DFT results

Task: estimate the DFT-HSE06 result for O interstitial in low-density amorphous InGaZnO4 (4.75 g/cm³) (site forming a peroxide in charge state 0, one O bonded to Zn (2.01 Å) and In (2.25 Å), the other to Ga (1.90 Å) and In (2.27 Å)) (remark: a learned potential made the glass; not checked against measurements, and a related check on crystals missed; a single hole may be bound too weakly; one site in one model; includes a lasting rearrangement of the glass; a lower form of another sort isn't counted).
Answer: charge-state transition level (0/1-) under the CBM 0.58 eV, charge-state transition level (1-/2-) under the CBM 1.40 eV, charge-state transition level (0/1-) referenced to the VBM 2.01 eV and charge-state transition level (1-/2-) referenced to the VBM 1.18 eV